Calculations on tetragonal Zn₂Ag₄Sr [I4/mmm] with DFT (r2SCAN) yield a bulk modulus of 73 GPa.
Calculations on trigonal Ti₂ZrBa₃O₉ [P3̄m1] with r2SCAN shifted to the HSE06 gap yield a refractive index at long wavelengths of 2.20, an electronic permittivity of 4.85, a refractive index at 589 nm of 2.28, a birefringence at long wavelengths of 0.000, a birefringence at 589 nm of 0.001 and a Abbe number of 21.